SevenNet-0 (machine-learned potential) gives SrMgGa3 (space group I-4m2) (remark: without LO-TO splitting) a highest optical phonon frequency at Γ of 191 cm⁻¹.
DFT (r2SCAN) predicts that ordered W0.8Mo0.2 (space group #69) (+2.4% uniaxial strain along [010]) (remark: without LO-TO splitting) has a highest optical phonon frequency at Γ of 237 cm⁻¹.
DFT (PBEsol) gives ordered Si0.875Ge0.125 (space group #121) (remark: without LO-TO splitting) a highest optical phonon frequency at Γ of 500 cm⁻¹.
DFT (PBEsol) gives TiRu2IrAl2 (space group Cmmm) (remark: without LO-TO splitting) a highest optical phonon frequency at Γ of 363 cm⁻¹.
PET-OMat-S (machine-learned potential) predicts that ScEu4Ba (space group #123) (remark: without LO-TO splitting) has a highest optical phonon frequency at Γ of 148 cm⁻¹.
hybrid DFT (HSE06) predicts that ScCaAs (space group #129) (remark: without LO-TO splitting) has a highest optical phonon frequency at Γ of 275 cm⁻¹.
PET-MAD-S 1.6+D3(BJ) (machine-learned potential) predicts that Y4Se3SCl4 (space group #42) (remark: without LO-TO splitting) has a highest optical phonon frequency at Γ of 276 cm⁻¹.
hybrid DFT (HSE06) predicts that ordered In0.75Al0.25P0.25As0.75 (space group #25) (remark: without LO-TO splitting) has a highest optical phonon frequency at Γ of 382 cm⁻¹.
SG4 gives Ni3Mo (space group #47) (remark: without LO-TO splitting) a highest optical phonon frequency at Γ of 272 cm⁻¹.
DFT (PBEsol) gives MgGeS2 (space group R-3m) (remark: without LO-TO splitting) a highest optical phonon frequency at Γ of 271 cm⁻¹.
PET-OMat-S (machine-learned potential) gives CoZr5 (space group #123) (on the lattice of Ti5Co) (remark: without LO-TO splitting) a highest optical phonon frequency at Γ of 300 cm⁻¹.
DFT (PBEsol) predicts that SnNi8 (space group #139) (+3% biaxial strain in the (001) plane) (remark: without LO-TO splitting) has a highest optical phonon frequency at Γ of 263 cm⁻¹.